Calculations on P substituting for one Rh atom at a depth of 5.2 Å in Rh(110) with r2SCAN+rVV10 on rescaled rev-vdW-DF2 geometries (remark: the same calculation in rev-vdW-DF2 missed its lab check on pure metals) yield a formation energy of substitutional P at the Rh site relative to PH3(g) − 3/2 H2(g) and Rh(s) of -0.49 eV.